| Compound | Symmetry | experimental value | Theory | n | Birefringence δ |
|---|---|---|---|---|---|
| Li2MgO2 | P-3m1 | - | r2SCAN, of the electrons alone, at long wavelengths | 1.696 | 0.010 |
| CdHfF6 | R-3 | - | r2SCAN, of the electrons alone, at long wavelengths | 1.449 | 0.008 |
| Be1 N4 Na2 | Aea2, no. 41 | - | r2SCAN, of the electrons alone, at long wavelengths | 1.779 | 0.252 |
| CsAuF4 | I-4m2 | - | r2SCAN, of the electrons alone, at long wavelengths | 1.379 | 0.131 |
| Li2MgBr4 | Pmn21 | - | r2SCAN, of the electrons alone, at long wavelengths | 1.633 | 0.011 |
| KLiZrF6 | F-43m | - | r2SCAN, of the electrons alone, at long wavelengths | 1.430 | 0.000 |
| Br2 H12 Sr7 | P-6, no. 174 | - | r2SCAN, of the electrons alone, at long wavelengths | 1.941 | 0.020 |
| K2 Nb1 O6 Ta1 | Pm, no. 6 | KTa0.5Nb0.5O3 (alloy): refractive index = 2.275 (film, at 488 nm) | r2SCAN, of the electrons alone, at long wavelengths | 2.214 | 0.060 |
| F4 Li2 Mg1 | Fd-3m, no. 227 | - | r2SCAN, of the electrons alone, at long wavelengths | 1.395 | 0.000 |
| Mg1 S1 | F-43m, no. 216 | Mg1 S1 (B1, Fm-3m): refractive index = 2.271 (at 589 nm) | r2SCAN, of the electrons alone, at long wavelengths | 1.939 | 0.000 |
| Ba1 N6 | C2/m, no. 12 | - | r2SCAN, of the electrons alone, at long wavelengths | 1.664 | 0.473 |
| Ca2 O6 Sc1 V1 | R3, no. 146 | - | r2SCAN, of the electrons alone, at long wavelengths | 2.321 | 0.044 |